DFT results

With HSE, we obtain for BeBON (R3m) (temperature: 300, grain: 20) a κ_L along c at 300 K (HSE06, phonon BTE) of 301.12 W/(m·K).

With r²SCAN, we obtain for LiInPb₂ (P4/mmm) a density of 8.48 g cm⁻³, a decomposition energy (negative if stable) of 41 meV/atom, a cohesive energy of 2.56 eV atom⁻¹ and a D(E_F) of 0.36 per eV per atom.

Calculations on Ti2O2N (Immm) with r2SCAN, from the optical spectrum yield a plasma frequency of the Drude term of 3.09 eV.

With derived from displacements and Berry phases for the dielectric response (r2SCAN+U), we obtain for FeTi₆TaO₁₆ (C2/m) an ω_min of the polar optical modes of 55 cm-1.

Calculations on Sr₂AlIrSbO₃ (P4/nmm) with r²SCAN yield a formation enthalpy of -2.31 eV atom⁻¹.

Calculations on Zn₅Ga₁₂O₂N₁₄ (Imm2) (temperature: 300, grain: 100) with r²SCAN yield a lattice thermal conductivity κ_L in the c direction at 300 K from the phonon BTE with the r2SCAN functional of 47.99 W/(m·K).

With optB86b-vdW, we obtain for InSb₂Te₄ (R3̄m) an atomic volume of 31.7 Å^3/atom.

Calculations on MoReN (P63mc) with GGA-PBEsol yield a net spin moment of 0.00 μ_B/atom.

Calculations on ZrSnSe₃ (R3̄) with r2SCAN+rVV10 yield a maximum eigenvalue of the hole effective-mass tensor of 0.68 mₑ, an energy separation between the highest and second-highest valence bands at the VBM k-point of 1.10 eV, a minimum VB1–VB2 splitting over states near the VBM of 0.85 eV and a splitting between the spin-up and spin-down valence band maxima of 0.00 eV.

Calculations on Li₄ON₂ (Imm2) with GGA-PBEsol yield an atomic volume of 9.4 Å^3/atom.

Calculations on a (101̄4)-oriented surface of Sc₂MoC₂N (P6₃/mmc) with r²SCAN yield a workfunction of 3.11 eV.

Calculations on Hf₃Ti₂TaN₆ (R3m) with r2SCAN with the coupling to phonons yield a r2SCAN Sommerfeld coefficient of 13.74 mJ/(mol K²).

Calculations on a (211)-oriented surface of Zr₃Zn₂AlN (Fd3̄m) with r²SCAN yield a surface energy per unit area of 1.89 J m⁻².

With r²SCAN, we obtain for the (120) surface of AlNbO3 (Pca21) a surface energy per unit area of 1.59 J m⁻².

Calculations on Cs2HfGe3O9 (P212121) with r2SCANh yield a calculated minimum vertical gap between the valence and conduction bands of 5.31 eV, a density of 4.74 g cm⁻³ and a decomposition energy (negative if stable) of 22 meV/atom.

Calculations on In₄Ge(PF₆)₄Cl₂ (C2) with r2SCAN+rVV10 yield a formation enthalpy of -2.48 eV atom⁻¹.